Computed values

Crystal & Space group & Functional & Result \\
\hline
C$_{18}$H$_{20}$B$_2$F$_6$MnN$_{12}$Sb & P-1 & r2SCAN+rVV10 shifted to the HSE06 gap & refractive index at long wavelengths 1.66; electronic permittivity 2.74; refractive index at 589 nm 1.68; birefringence at long wavelengths 0.129; birefringence at 589 nm 0.136; Abbe number 44 \\
RhCu & Pmmn & r2SCAN & permittivity at 633 nm (ε1) -16; permittivity at 633 nm (ε2) 28 \\